Computed values

| Crystal | Case | Functional | Remark | Molecular adsorption energy (negative if bound) [eV] |
|---|---|---|---|---|
| SiOCH, modeled as methylated amorphous SiO<sub>2</sub> with 2.8 Si-CH<sub>3</sub> and 1.4 OH per nm² | dichlorobis(cyclopentadienyl)hafnium adsorbed, slab cell with a surface area of 1.45 nm² | HSE06-D3(BJ)//r²SCAN+rVV10 | not checked against measurements; one patch of a glass that a learned potential made; the slab may have a lower form | -1.05 |